Calculated properties

formula; system; method; remark; result
formation of [SiF2(OH)3]⁻ and H2O from [SiF(OH)4]⁻ and HF in aqueous media; -; PBE0-D3(BJ)/SMD//B3LYP-D4 with 12 explicit outer waters; not checked against measurements, and ωB97M-V/SMD's mean absolute error on binding constants is 1.8 log units; log_10 K (25 °C) 5.6
reaction [CrO2(OH)2] + H4SiO4 ⇌ [CrO2(H3SiO4)(OH)] + H2O in aqueous solution; ligand, in any protonation state: silicate; DLPNO-CCSD(T)/CBS//B3LYP-D4 plus ωB97M-V/SMD solvation with no outer waters; "not checked against measurements, and ωB97M-V/SMD's mean absolute error on binding constants is 8.1 log units; a large T1 diagnostic"; log_10 K (25 °C) -0.3
reaction [WOF4(H2O)] + HF ⇌ [WF5(OH)] + H2O in aqueous solution; -; DLPNO-CCSD(T)/CBS//B3LYP-D4 plus ωB97M-V/SMD solvation with no outer waters; not checked against measurements, and ωB97M-V/SMD's mean absolute error on binding constants is 8.1 log units; log_10 K (25 °C) -15.4
formation of [WOF4(OH)]⁻ and H2O from [WO2F3(H2O)]⁻ and HF in aqueous media; -; ωB97M-V/SMD//B3LYP-D4 with no outer waters; not checked against measurements, and ωB97M-V/SMD's mean absolute error on binding constants is 8.1 log units; "log_10 K (25 °C) 3.0; standard Gibbs free energy of reaction at 25 °C -16.9 kJ mol⁻¹"
ligand substitution in aqueous medium ([As(OH)3] + C6H6O2 ⇄ [As(C6H4O2)(OH)] + 2 H2O); ligand, in any protonation state: catecholate; ωB97M-V/SMD//B3LYP-D4 with 12 explicit outer waters; "not checked against measurements, and ωB97M-V/SMD's mean absolute error on binding constants is 1.8 log units; a structure keeps a stray imaginary mode"; "log_10 K (25 °C) -1.0; standard Gibbs free energy of reaction at 25 °C 6.0 kJ mol⁻¹"
aqueous equilibrium [Hf(OH)4(H2O)2] + C2F3O2⁻ + H⁺ ⇌ [Hf(C2F3O2)(OH)3(H2O)3]; ligand, in any protonation state: trifluoroacetate; PBE0-D3(BJ)/SMD//B3LYP-D4 with 12 explicit outer waters; not checked against measurements, and ωB97M-V/SMD's mean absolute error on binding constants is 1.8 log units; log_10 K (25 °C) 4.5
reaction [TaO(OH)3(H2O)2] + HF ⇌ [TaF(OH)4(H2O)] + H2O in aqueous solution; -; ωB97M-V/SMD//B3LYP-D4 with 12 explicit outer waters plus a DLPNO-CCSD(T) correction found without them; not checked against measurements, and ωB97M-V/SMD's mean absolute error on binding constants is 1.8 log units; log_10 K (25 °C) 1.6
[ReO2F3(HF)](aq) + HF ⇌ [ReOF5(H2O)](aq); -; PBE0-D3(BJ)/SMD//B3LYP-D4 with no outer waters; not checked against measurements, and ωB97M-V/SMD's mean absolute error on binding constants is 8.1 log units; log_10 K (25 °C) -15.1
the aqueous equilibrium [Hf(OH)6]²⁻ + HF ⇌ [HfF(OH)5]²⁻ + H2O; -; r²SCAN-D4/SMD//B3LYP-D4 with no outer waters; not checked against measurements, and ωB97M-V/SMD's mean absolute error on binding constants is 8.1 log units; log_10 K (25 °C) 14.2
the aqueous equilibrium [WO2F2(OH)(H2O)]⁻ + HF ⇌ [WO2F3(H2O)]⁻ + H2O; -; r²SCAN-D4/SMD//B3LYP-D4 with no outer waters; not checked against measurements, and ωB97M-V/SMD's mean absolute error on binding constants is 8.1 log units; log_10 K (25 °C) 7.0
ligand substitution in aqueous medium ([Ti(OH)4(H2O)2] + C2H4O3 ⇄ [Ti(C2H3O3)(OH)3(H2O)] + 2 H2O); ligand, in any protonation state: glycolate; ωB97M-V/SMD//B3LYP-D4 with 12 explicit outer waters; not checked against measurements, and ωB97M-V/SMD's mean absolute error on binding constants is 1.8 log units; "log_10 K (25 °C) 11.8; standard Gibbs free energy of reaction at 25 °C -67.2 kJ mol⁻¹"
aqueous ligand substitution [MoOCl2(H2O)3] + H⁺ + Cl⁻ → [MoCl3(OH)(H2O)2] + H2O; -; r²SCAN-D4/SMD//B3LYP-D4 with no outer waters and a literature proton hydration energy; not checked against measurements, and ωB97M-V/SMD's mean absolute error on binding constants is 8.1 log units; log_10 K (25 °C) 10.7